Computed values

With LDA, we obtain for Mn4BC in I422, No. 97 a density of states within about 0.2 eV of the Fermi level of 1.042 states/eV per atom. Calculations on Hf2CoPtGe2 in P3m1, No. 156 with r2SCAN+rVV10 yield a density of states within about 0.2 eV of the Fermi level of 0.437 states/eV per atom. Calculations on NbPt2 in Cmcm with r2SCAN yield a density of states within about 0.2 eV of the Fermi level of 0.451 states/eV per atom, a Drude plasma energy (mean over directions) of 4.347 eV and a resistivity times mean free path, ρλ (mean over directions) of 14.68 10⁻¹⁶ Ω m². Calculations on WNb3C4 in P-6m2, No. 187 with HSE12 yield a density of states within about 0.2 eV of the Fermi level of 0.508 states/eV per atom. Calculations on HfFe4Pd in F-43m, No. 216 with r2SCAN+rVV10 yield a density of states within about 0.2 eV of the Fermi level of 0.735 states/eV per atom, a spin polarisation near the Fermi level of -67.48 % and a largest spin moment on one atom of 2.620 μB. Calculations on AuAg2Zn in I-4m2 with HSE06 yield a density of states within about 0.2 eV of the Fermi level of 0.236 states/eV per atom and a mean Fermi velocity of 15.16 10⁵ m/s. With r2SCAN, we obtain for Ti5Zn in P4/mmm a density of states within about 0.2 eV of the Fermi level of 1.296 states/eV per atom, a Drude plasma energy (mean over directions) of 3.920 eV, a Drude plasma energy (in the basal plane) of 4.200 eV, a Drude plasma energy (along c) of 3.288 eV, a resistivity times mean free path, ρλ (mean over directions) of 9.230 10⁻¹⁶ Ω m² and a resistivity times mean free path, ρλ (in the basal plane) of 7.498 10⁻¹⁶ Ω m². Calculations on Zr2RuHg in P4/mmm, No. 123 with SCAN+rVV10 yield a density of states within about 0.2 eV of the Fermi level of 0.576 states/eV per atom and a mean Fermi velocity of 3.784 10⁵ m/s. Calculations on Zr3NiN in Cmcm, No. 63 with AM05 yield a density of states within about 0.2 eV of the Fermi level of 0.508 states/eV per atom. Calculations on SnSTe in C2/m, No. 12 with PBEsol+SOC yield a density of states within about 0.2 eV of the Fermi level of 0.222 states/eV per atom. With rev-vdW-DF2, we obtain for CaYCuAg in F-43m, No. 216 a density of states within about 0.2 eV of the Fermi level of 0.729 states/eV per atom and a mean Fermi velocity of 5.255 10⁵ m/s. With LDA, we obtain for ordered Sn0.5Ge0.5 in P-6m2, No. 187 (ε_[0001] = -3%, uniaxial) a density of states within about 0.2 eV of the Fermi level of 0.061 states/eV per atom, an energy relative to the unstrained cell of 9.585 meV/atom and a uniaxial stress, positive in tension of -3.664 GPa.